{"formula": "amorphous indium gallium zinc oxide with an atomic ratio of In:Ga:Zn = 2:1:2", "case": "O atom (bonded to 2 In and 1 Ga at 1.88 to 2.20 Å), defect-free, melt-quenched sample 6", "xc": "HSE06 on r2SCAN geometries", "remark": "such values missed their lab check; a learned potential made the glass", "¹⁷O QCC (C_Q) [MHz]": 4.34}